Compound	Space group	System	Theory	Remark	Result
wurtzite AlN	P63mc	B on Al's site next to Ga on Al's site, charge +1, spin 1/2, about C1 symmetry, nucleus: Al with 4 N at 1.86 to 1.88 Å, 1.88 Å from the atom with the most spin, the lower in isotropic coupling's size of 2 such	r²SCAN on HSE06 geometries	the sign means little, as η is near 1	e²qQ/h of ²⁷Al 3.09 MHz
α-alumina	-	Cl_O–Y_Al, charge 0, spin 1/2, about C1 symmetry, nucleus: Al with 5 O at 1.78 to 2.03 Å and 1 Cl at 2.12 Å, 4.15 Å from the atom with the most spin	DD-PBE0 on HSE06 geometries	this charge is never the stable one	e²qQ/h of ²⁷Al -7.21 MHz; net unpaired spin inside the atomic Voronoi polyhedron 0.034 electrons